compound  symmetry  case  method  remark  result
NbSbF10  P-1  conduction electrons  r2SCAN + spin-orbit coupling  The electrons are so heavy that they may hop rather than move in bands, which the calculation assumes  absolute Seebeck coefficient S(T = 300 K) at doping level N = 1e+18 cm⁻³ -774 μV K⁻¹; absolute Seebeck coefficient S(T = 300 K) at doping level N = 1e+19 cm⁻³ -575 μV K⁻¹; absolute Seebeck coefficient S(T = 300 K) at doping level N = 1e+20 cm⁻³ -376 μV K⁻¹; absolute Seebeck coefficient S(T = 300 K) at doping level N = 1e+21 cm⁻³ -176 μV K⁻¹
GdSO4F  Pnma  -  r2SCAN and HSE06  -  highest polar longitudinal optical phonon frequency 1283 1/cm